DFT results

1. orthorhombic C3V4 (Cmmm), neutral H interstitial defect (H_i), 28-atom supercell: HISS DOS within ~0.4 eV of EF 0.391 states/eV per atom
2. tetragonal CeIr2Sn2 (100) (P4/nmm), 8.8 Å thick: LDA magnetic moment per atom 0.0 μB/atom
3. monoclinic PbSSeSn (Cm), P incorporated on the S sublattice (P_S) (site 1 of 2), 1 out of 9: HSE06 (remark: doubtful) substitution energy 1.5 eV
4. tetragonal RhSn2 (I4/mcm), Ga incorporated on the Sn sublattice (Ga_Sn), 1 out of 16: r2SCAN+rVV10+SOC (remark: doubtful: it includes the strain energy of another functional's geometry) substitution energy 0.0 eV
5. β-SiZr (Cmcm), In incorporated on the Si sublattice (In_Si), 1 out of 12: r2SCAN substitution energy 1.7 eV
6. trigonal C2Hf2NZr (10-10) (P-3m1), 5.6 Å thick: r2SCAN work function 4.3 eV
7. trigonal BGaN2 (P3m1): PBEsol highest zone-center phonon frequency of the computed cell 1050 cm^-1
8. monoclinic FeNi3 (Cm), neutral O interstitial defect (O_i), 32-atom host supercell, Ni-rich regime: r2SCAN formation energy E_f 0.0 eV
9. triclinic ordered Mg0.3Zn0.1Cd0.6S0.2Te0.8 (P1): r2SCAN formation enthalpy -0.8 eV atom⁻¹
10. trigonal CsFeO8S2 (P-3): LDA (remark: not the ground state; doubtful: it includes the strain energy of another functional's geometry) formation enthalpy -1.8 eV atom⁻¹
11. trigonal CuF6MgNa (P312): r2SCAN (remark: doubtful) direction-averaged hole mass mh (harmonic mean) 6.678 m_0
12. D022 VAl3 (I4/mmm), (100) surface, 5.6 Å film: PBEsol work function 4.5 eV